r2SCAN ΔSCF on r2SCAN+rVV10 geometries run on α-cristobalite SiO2(101) surface with 4.9 single silanol groups per nm², surface O atom (bonded to Si, and to Si of the adsorbate; 0.3 Å below the adsorbate-free surface's top heavy atom) beside the adsorbed product of the step O-SiHMe(OEt)* + O3 → O-SiMe(OEt)(OOOH)* (earlier: SiHMe(OEt)2 binds at O-H and loses OEt as EtOH), surface coverage 0.61 nm⁻² (remark: its lab check passed, but had no case like this; the product may have lower forms) finished: binding energy E_b of the oxygen 1s level with respect to the vacuum level of the surface without adsorbates (calibrated to one measured line) = 538.08 eV, oxygen 1s core-electron binding energy shift (ΔCEBE) from the same level in the substrate = 0.10 eV, O 1s BE shift from the substrate line (initial-state part only) = 0.13 eV, screening component of the substrate-referenced oxygen 1s binding-energy shift = -0.03 eV
HSE06 ΔSCF on r2SCAN+rVV10 geometries run on hydroxylated (-111) surface of monoclinic HfO2 with 2.3 terminal and 2.3 bridging OH groups per nm², surface O atom (bonded to H and Hf, and to Al of the adsorbate; donating an H bond to O; level with the adsorbate-free surface's top heavy atom) beside intact adsorbed Al(NMe2)3, surface coverage 0.76 nm⁻² (remark: its lab check passed, but had no case like this) finished: binding energy E_b of the oxygen 1s level with respect to the vacuum level of the surface without adsorbates (calibrated to one measured line) = 537.03 eV, oxygen 1s core-electron binding energy shift (ΔCEBE) from the same level in the substrate = 1.83 eV
PBEsol ΔSCF on r2SCAN geometries run on Mo(110)/m-HfO2(010)/Mo(110) stack with 5.6 extra O atoms per nm², added O atom (bonded to 1 Hf at 1.98 Å and 2 Mo at 2.00 to 2.06 Å; 1.5 Å outside the electrode's outer plane) at interstitial O (1.5 Å outside the electrode's outer plane) in a stack (remark: atoms' shifts narrowly missed their lab check; one small model of the interface; the oxide's binding energies are probably too high) finished: O 1s BE (vs. E_F, calibrated to one measured line) = 530.43 eV
PBEsol ΔSCF on r2SCAN+rVV10 geometries run on amorphous InGaZnO4 with 6.9 OH per nm², surface O atom (bonded to Ga and In, and to Sn of the adsorbate; 0.4 Å below the adsorbate-free surface's top heavy atom) beside the adsorbed product of the step O-H* + O-Sn(NMe2)3* → (O)2Sn(NMe2)2* + HNMe2 (earlier: Sn(NMe2)4 binds at O-H and loses NMe2 as HNMe2), coverage 0.86 per nm² (remark: its lab check passed, but had no case like this; one small patch, and a learned potential made the glass; the surface is metastable, as it has a lower form; the product may have lower forms) finished: binding energy E_b of the oxygen 1s level with respect to the vacuum level of the surface without adsorbates (calibrated to one measured line) = 535.17 eV, oxygen 1s core-electron binding energy shift (ΔCEBE) from the same level in the substrate = 0.52 eV
RPBE ΔSCF on r2SCAN+rVV10 geometries run on bare W(110), O atom (bonded to C, and to W of the surface) of intact adsorbed RuCpEt(CO)2, coverage 0.88 per nm² (remark: its lab check passed, but had no case like this) finished: O 1s binding energy (referenced to the Fermi level, calibrated to one measured line) = 530.91 eV
PBEsol ΔSCF on r2SCAN+rVV10 geometries run on hydroxylated β-Ga2O3(010), with 5.8 terminal OH and 5.8 bridging OH per nm², O atom (in C4H10GaO; bonded to C and Ga, and to Ga of the surface; accepting an H bond from O) of the adsorbed product of the step O-GaEt2* + N2O → O-GaEt(OEt)* + N2 (earlier: GaEt3 binds at O-H and loses Et as C2H6), coverage 0.73 per nm² (remark: its lab check passed, but had no case like this; the product may have lower forms) finished: binding energy E_b of the oxygen 1s level with respect to the vacuum level of the surface without adsorbates (calibrated to one measured line) = 536.93 eV, oxygen 1s core-electron binding energy shift (ΔCEBE) from the same level in the substrate = 1.16 eV
r2SCAN ΔSCF on r2SCAN+rVV10 geometries run on fluorinated wurtzite ZnO(0001), with 5.6 bridging F per nm², O atom (in C2H3O2; bonded to C, and to Zn of the surface; one of 2 alike) of reacted acetic acid (split into C2H3O2 (on Zn) and H (on F)), coverage 0.92 per nm² (remark: its lab check passed, but had no case like this; the slab has an unscreened polarization field; the slab's own field lowers the top's lines by roughly 0.2 eV against the substrate's; other products may be lower) finished: binding energy E_b of the oxygen 1s level with respect to the vacuum level of the surface without adsorbates (calibrated to one measured line) = 537.21 eV, oxygen 1s core-electron binding energy shift (ΔCEBE) from the same level in the substrate = 1.26 eV, O 1s BE shift from the substrate line (initial-state part only) = 0.13 eV
r2SCAN ΔSCF on r2SCAN+rVV10 geometries run on fluorinated bixbyite Y2O3(111) at a bridging F coverage of 3.1 nm⁻², surface O atom (bonded to 3 Y, and to Mo of the adsorbate; 0.2 Å below the adsorbate-free surface's top heavy atom) beside reacted MoO2Cl2 (split into ClMoO2 (on O and Y) and Cl (on Y)), surface coverage 0.52 nm⁻² (remark: its lab check passed, but had no case like this; other products may be lower) finished: binding energy E_b of the oxygen 1s level with respect to the vacuum level of the surface without adsorbates (calibrated to one measured line) = 536.53 eV, oxygen 1s core-electron binding energy shift (ΔCEBE) from the same level in the substrate = 2.56 eV, O 1s BE shift from the substrate line (initial-state part only) = 2.55 eV, screening component of the substrate-referenced oxygen 1s binding-energy shift = 0.01 eV
r2SCAN ΔSCF on r2SCAN+rVV10 geometries run on clean Si-Co-Si trilayer-terminated CoSi2(111), O atom (bonded to W, and to Si of the surface) of intact adsorbed WOCl4, surface coverage 0.91 nm⁻² (remark: its lab check passed, but had no case like this; partly dissociated, with a bond stretched by over 18%; at best metastable, as a reacted form is lower) finished: O 1s binding energy (referenced to the Fermi level, calibrated to one measured line) = 530.86 eV
r2SCAN ΔSCF on r2SCAN+rVV10 geometries run on a-Al2O3 (7.2 OH/nm²), surface O atom (bonded to H and Al, and to Al of the adsorbate; 0.5 Å below the adsorbate-free surface's top heavy atom) beside the adsorbed product of the step O-H* + AlMe3 → O-AlMe2* + CH4, surface coverage 0.90 nm⁻² (remark: its lab check passed, but had no case like this; one small patch, and a learned potential made the glass; the surface is metastable, as it has a lower form; the product may have lower forms) finished: binding energy E_b of the oxygen 1s level with respect to the vacuum level of the surface without adsorbates (calibrated to one measured line) = 538.16 eV, oxygen 1s core-electron binding energy shift (ΔCEBE) from the same level in the substrate = 2.13 eV, O 1s BE shift from the substrate line (initial-state part only) = 1.16 eV, screening component of the substrate-referenced oxygen 1s binding-energy shift = 0.97 eV
PBEsol ΔSCF on r2SCAN+rVV10 geometries run on hydroxylated rutile SnO2(110), with 4.7 terminal OH and 4.7 bridging OH per nm², surface O atom (bonded to H and Sn, and to Ga of the adsorbate; donating an H bond to O; 0.1 Å above the adsorbate-free surface's top heavy atom) beside the adsorbed product of the step O-H* + GaEt3 → O-GaEt2* + C2H6, coverage 0.78 per nm² (remark: its lab check passed, but had no case like this; the product may have lower forms) finished: binding energy E_b of the oxygen 1s level with respect to the vacuum level of the surface without adsorbates (calibrated to one measured line) = 537.06 eV, oxygen 1s core-electron binding energy shift (ΔCEBE) from the same level in the substrate = 1.12 eV
r2SCAN ΔSCF on r2SCAN+rVV10 geometries run on hydroxylated bixbyite In2O3(111), with 3.4 bridging OH per nm², O atom (in C9H21O3Ti; bonded to C and Ti, and to In of the surface; one of 2 alike) of the adsorbed product of the step O-H* + Ti(OiPr)4 → O-Ti(OiPr)3* + iPrOH, coverage 0.56 per nm² (remark: its lab check passed, but had no case like this; the product may have lower forms) finished: binding energy E_b of the oxygen 1s level with respect to the vacuum level of the surface without adsorbates (calibrated to one measured line) = 535.82 eV, oxygen 1s core-electron binding energy shift (ΔCEBE) from the same level in the substrate = 1.95 eV, O 1s BE shift from the substrate line (initial-state part only) = 1.21 eV, screening component of the substrate-referenced oxygen 1s binding-energy shift = 0.74 eV
HSE06 ΔSCF on r2SCAN+rVV10 geometries run on bare m-ZrO2(-111) surface, surface O atom (bonded to 2 Zr, and to In of the adsorbate; level with the adsorbate-free surface's top heavy atom) beside intact adsorbed InMe3, surface coverage 0.75 nm⁻² (remark: its lab check passed, but had no case like this) finished: binding energy E_b of the oxygen 1s level with respect to the vacuum level of the surface without adsorbates (calibrated to one measured line) = 534.49 eV, oxygen 1s core-electron binding energy shift (ΔCEBE) from the same level in the substrate = -0.68 eV
PBEsol ΔSCF on r2SCAN+rVV10 geometries run on hydroxylated anatase TiO2(001), with 4.7 terminal OH per nm², surface O atom (bonded to Ti; accepting an H bond from N, accepting an H bond from O; 0.2 Å below the adsorbate-free surface's top heavy atom) beside the adsorbed product of the step (O)2Ti(NMe2)2* + H2O → (O)2Ti(NMe2)(OH)* + HNMe2 (earlier: Ti(NMe2)4 binds at O-H and loses NMe2 as HNMe2, then the grafted group loses NMe2 as HNMe2 to another O-H), coverage 0.78 per nm² (remark: its lab check passed, but had no case like this; the real surface's full reconstruction is left out; one NMe2 had taken a further hydrogen beforehand, which the equation doesn't show; the product may have lower forms) finished: binding energy E_b of the oxygen 1s level with respect to the vacuum level of the surface without adsorbates (calibrated to one measured line) = 535.20 eV, oxygen 1s core-electron binding energy shift (ΔCEBE) from the same level in the substrate = -0.49 eV
RPBE ΔSCF on r2SCAN+rVV10 geometries run on clean Rh(111), O atom (in C4CrO4; bonded to C, and to Rh of the surface; one of 2 alike) of reacted Cr(CO)6 (split into C4CrO4 (on Rh) and 2 × CO (on Rh)), surface coverage 1.01 nm⁻² (remark: its lab check passed, but had no case like this; other products may be lower) finished: O 1s binding energy (referenced to the Fermi level, calibrated to one measured line) = 531.00 eV
PBEsol ΔSCF on r2SCAN+rVV10 geometries run on clean Co(0001), O atom (bonded to S, and to Co of the surface) of intact adsorbed MeSO3H, surface coverage 1.19 nm⁻² (remark: its lab check passed, but had no case like this; at best metastable, as a reacted form is lower) finished: O 1s binding energy (referenced to the Fermi level, calibrated to one measured line) = 532.17 eV
RPBE ΔSCF on r2SCAN+rVV10 geometries run on clean Cu(111), O atom (bonded to C and P; one of 3 alike) of intact adsorbed PO(OMe)3, surface coverage 1.14 nm⁻² (remark: its lab check passed, but had no case like this; the hole is probably overscreened in this small cell; a charge-transfer final state, so the main line may lie higher) finished: O 1s binding energy (referenced to the Fermi level, calibrated to one measured line) = 534.22 eV
r2SCAN ΔSCF on r2SCAN+rVV10 geometries run on clean Al(111), O atom (bonded to 3 Al of the surface; one of 2 alike) of the adsorbed product of the step O2 → O* + O* (O2 dissociates at its O-O bond), surface coverage 0.91 nm⁻² (remark: its lab check passed, but had no case like this; the product may have lower forms) finished: O 1s binding energy (referenced to the Fermi level, calibrated to one measured line) = 530.99 eV
PBEsol ΔSCF on r2SCAN+rVV10 geometries run on Ru(0001), with a quarter layer of O in hcp hollows (2×2), surface O atom (bonded to 3 Ru, and to Ru of the adsorbate; 0.1 Å above the adsorbate-free surface's top heavy atom) beside reacted (benzene)(1,3-cyclohexadiene)ruthenium (split into C6H8Ru (on O and Ru) and C6H6 (with no bond to the surface)), coverage 0.99 per nm² (remark: its lab check passed, but had no case like this; other products may be lower) finished: O 1s binding energy (referenced to the Fermi level, calibrated to one measured line) = 530.99 eV
r2SCAN ΔSCF on r2SCAN+rVV10 geometries run on bare GaN(10-10), O atom (in O4Ru; bonded to Ru, and to 2 Ga of the surface) of reacted RuO4 (split into O3Ru (on Ga and N) and O (on Ga)), coverage 1.01 per nm² (remark: its lab check passed, but had no case like this; other products may be lower; less sure, as electrons probably drifted into a level that the hole pulls down) finished: binding energy E_b of the oxygen 1s level with respect to the vacuum level of the surface without adsorbates (calibrated to one measured line) = 534.56 eV
r2SCAN ΔSCF on r2SCAN+rVV10 geometries run on TiN(111), with a full layer of O in the places of the next N, and H on one O in three, surface O atom (bonded to 3 Ti; accepting an H bond from N; 0.1 Å below the adsorbate-free surface's top heavy atom) beside reacted HfCp(NMe2)3 (turned into C11H24HfN3 (with H from the slab, with no bond to the surface)), coverage 0.62 per nm² (remark: its lab check passed, but had no case like this; an idealized termination; other products may be lower; the hole is probably overscreened in this small cell) finished: O 1s binding energy (referenced to the Fermi level, calibrated to one measured line) = 530.16 eV
HSE06 ΔSCF on r2SCAN+rVV10 geometries run on a-Ta2O5 (4.7 OH/nm²), surface O atom (bonded to Ta; accepting an H bond from N; 0.4 Å below the adsorbate-free surface's top heavy atom) beside the adsorbed product of the step O-Zr(NMe2)3* + H2O → O-Zr(NMe2)2(OH)* + HNMe2 (earlier: Zr(NMe2)4 binds at O-H and loses NMe2 as HNMe2), surface coverage 0.79 nm⁻² (remark: its lab check passed, but had no case like this; one small patch, and a learned potential made the glass; the surface is metastable, as it has a lower form; one NMe2 had taken a further hydrogen beforehand, which the equation doesn't show; the product may have lower forms) finished: binding energy E_b of the oxygen 1s level with respect to the vacuum level of the surface without adsorbates (calibrated to one measured line) = 534.38 eV, oxygen 1s core-electron binding energy shift (ΔCEBE) from the same level in the substrate = -0.93 eV
LAK ΔSCF on r2SCAN geometries run on TaN(001)/amorphous Al2O3/TaN(001) with an excess of 4.8 O atoms nm⁻², O atom (bonded to 1 Ta at 1.86 Å and 1 Al at 1.91 Å with an angle of 109°; bonded to the added Ta; 4.1 Å into the amorphous Al2O3 from the electrode's outer plane) at Ta on Al's site (2.4 Å into the amorphous Al2O3 from the electrode's outer plane) in a stack (remark: atoms' shifts narrowly missed their lab check; one small model of the interface; the stack has a lower, rebuilt form; the oxide's binding energies are probably too high) finished: O 1s BE (vs. E_F, calibrated to one measured line) = 531.04 eV